Simulation summary

compound & symmetry & system & functional & remark & result \\
\hline
intermetallic BaMg & - & slab cut parallel to the (101) plane, ~12 Å thick, outermost Ba replaced by Ca & HSE06 & - & work function 2.9 eV \\
cobalt hafnium zirconium silicide (Co$_6$Hf$_2$ZrSi$_6$) & C2/m, No. 12 & Pt$_{Co}$ defect (site 2 of 2), 1 out of 12 & r2SCAN+SOC & - & density of states within about 0.4 eV of the Fermi level 0.489 states/eV per atom \\
In$_2$Ga$_3$AsSb$_4$(100) surface & Imm2, No. 44 & 6.6 Å thick & PET-OMAD-S (machine-learned potential) & - & surface energy 0.5 J/m² \\
Yb2Ni4SnPb & P4/mmm & - & HISS & - & calculated band gap 0.0 eV \\
Nb$_3$AsSe$_3$ & P6$_3$/m, No. 176 & Sn$_{As}$ defect, 1 out of 4 & GFN1-xTB (tight binding) & - & density of states within about 0.4 eV of the Fermi level 1.401 states/eV per atom \\
Ti2Pd2Sn & R-3m & (0001) surface, 14.2 Å film & vdW-DF & doubtful & work function 3.3 eV \\
manganese rhodium arsenide (MnRhAs) & P6$_3$mc, No. 186 & - & r²SCAN & - & net magnetic moment 1.2 μB per atom \\
Ag2GaBS4 & I-4 & (100) surface, 5.5 Å film & HSE06 & - & ionization potential 5.9 eV \\
intermetallic Ca$_2$Ga$_3$Al & Cm, No. 8 & - & r²SCAN & - & formation energy -0.5 eV per atom \\
Cd$_2$CuP$_2$O$_8$(001) surface & P-1, No. 2 & 6.5 Å thick & r2SCAN+D3(BJ)-ATM & - & electron affinity 5.1 eV \\
intermetallic CuZn$_8$ & I4/mmm, No. 139 & In$_{Zn}$ defect (next to 2 Cu and 10 Zn), 1 out of 24 & HSE06 & - & density of states within about 0.4 eV of the Fermi level 0.284 states/eV per atom \\
ZrTiGe2Te2 & P4mm & Sc substituting for Zr, 1 in 4 & HSE06 & - & calculated widest gap near the Fermi level 0.240 eV; calculated gap between filled and empty levels 0.000 eV \\
Li2TlAsS4 & I-42m & (100) surface, 16.5 Å film & TM & - & electron affinity 4.2 eV \\
intermetallic Ta$_6$Mo(10-10) surface & R-3, No. 148 & 10.5 Å thick & mBEEF & - & work function 4.3 eV \\
magnesium gold arsenide (Mg$_4$Au$_3$As) & R-3m, No. 166 & (10-10) facet, 4.0 Å thick & HSE06 & - & density of states within about 0.2 eV of the Fermi level 0.223 states/eV per atom \\
niobium palladium silicide (NbPdSi) & Pnma, No. 62 & Co$_{Pd}$ defect, 1 out of 8 & r2SCAN+rVV10 & - & substitution energy 0.3 eV \\